hydroxylated α-cristobalite SiO₂(101) (single silanols, 4.9 OH/nm²), reaction O-SiH3* + glycol → O-SiH2(OCH2CH2OH)* + H2 (co-reactant's ligand exchange; following O-H* + SiH3(NiPr2) → O-SiH3* + HNiPr2; the grafted Si is bonded to one O of the surface), 1.63 nm² cell; transition-state theory on HSE06-D3(BJ)//r2SCAN+rVV10 with a CCSD(T) cluster correction (remark: r2SCAN+rVV10 missed its lab check on barriers; a higher saddle may lie on the way); log10(k/s⁻¹) from the adsorbed state at 300 °C -1.8; log10(k/s⁻¹) from the adsorbed state at 400 °C 0.2
Si(100)-(2×1) with one Si–OH and one Si–H on every dimer (same-side OH ordering along the row), reaction O-H* + O-SiH2(NEt2)* → (O)2SiH2* + HNEt2 (later ligand exchange; following O-H* + SiH2(NEt2)2 → O-SiH2(NEt2)* + HNEt2; the grafted Si is bonded to one O of the surface), 1.18 nm² cell; transition-state theory on HSE06-D3(BJ)//r2SCAN+rVV10 with a ωB97M-V cluster correction (remark: r2SCAN+rVV10 missed its lab check on barriers; may be largely strain); barrier-crossing rate constant at 100 °C expressed as log10(k/s⁻¹) 1.0; barrier-crossing rate constant at 200 °C expressed as log10(k/s⁻¹) 3.4; barrier-crossing rate constant at 300 °C expressed as log10(k/s⁻¹) 5.0; barrier-crossing rate constant at 400 °C expressed as log10(k/s⁻¹) 6.1